First-principles data

r2SCAN+rVV10 gives amorphous Si80Al20 oxynitride with 80% N (remark: a learned potential made the glass) an average Born effective charge of Al of 2.77 e, an average Born effective charge of N of -2.39 e, an average Born effective charge of O of -2.03 e and an average Born effective charge of Si of 3.24 e.

r²SCAN gives Fe–P glass (75 at.% Fe and 25 at.% P) (remark: a learned potential made the glass) a harmonic specific heat at 100 K of 0.250 J/g·K, a harmonic specific heat at 150 K of 0.347 J/g·K, a harmonic specific heat at 200 K of 0.401 J/g·K, a harmonic specific heat at 250 K of 0.432 J/g·K, a harmonic specific heat at room temperature of 0.452 J/g·K and a harmonic specific heat at 400 K of 0.472 J/g·K.